DFT results

[r²SCAN+D3(BJ)] YSF (Pnma) (remark: without LO-TO splitting): highest zone-center phonon = 471 cm-1
[MACE-MPA-0 (machine-learned potential)] ZrAgPdAu (Pmmm) (remark: without LO-TO splitting): highest zone-center phonon = 152 cm-1
[HSE06] thortveitite-type Sc2Si2O7, (001) plane strained biaxially by -2.4%: calculated band gap = 6.5 eV
[LDA] ZrPd2Au (I4/mmm), 20 GPa: volume = 15 Å³/atom
[PBEsol] LiCdPS4 (I-4), at the lattice parameters of LiCdPSe4: static dielectric constant = 9
[B3PW91] LaBrI2 (Cmcm), +3% (010) biaxial strain, out-of-plane dimension fixed: calculated smallest direct gap = 4.029 eV
[PBEsol] In3GaAl2N6 (P3m1), +2.4% biaxial strain in the (0001) plane, other dimensions held (remark: without LO-TO splitting): highest zone-center phonon = 745 cm-1
[PBEsol] VMo2 (C2/m): density of states within about 0.2 eV of the Fermi level = 0.557 states/eV per atom, shear modulus (Hill average) = 106.0 GPa, Young's modulus (Hill average) = 279.2 GPa, Poisson's ratio (Hill average) = 0.318, longitudinal speed of sound in a polycrystal = 6.539 km/s, transverse speed of sound in a polycrystal = 3.380 km/s